DFT results

formula & space group & method & remark & maximum zone-center phonon frequency (no LO-TO splitting) [cm^-1] \\
\hline
ordered Ta0.5Nb0.5 & No. 221 & MACE-MPA-0 (machine-learned potential) & without LO-TO splitting & 182 \\